With DFT-LDA, we obtain for a (001) slab of potassium metal in Im-3m (5.2 Å thick) (remark: doubtful) a near-Fermi-level density of states (DOS, window half-width ≈ 0.2 eV) of 0.845 states/eV per atom.
Calculations on C2Si9Sn in Cm with r²SCAN+rVV10 yield a near-Fermi-level density of states (DOS, window half-width ≈ 0.4 eV) of 0.234 states/eV per atom.